Simulation summary

Rh2SeSCl2 (space group Cm) by r2SCAN+rVV10 → bulk layer spacing d 5.55 Å, shortest interlayer contact distance d_min 3.42 Å
YHBrCl (space group R3m) by r2SCAN+rVV10 → bulk layer spacing d 6.75 Å, shortest interlayer contact distance d_min 3.78 Å
Nb3SeICl6 (space group P3m1) by r2SCAN+rVV10 → bulk layer spacing d 6.34 Å, shortest interlayer contact distance d_min 3.50 Å
CoFeS2 (space group Aem2) by r2SCAN+rVV10 → bulk layer spacing d 5.04 Å, shortest interlayer contact distance d_min 3.59 Å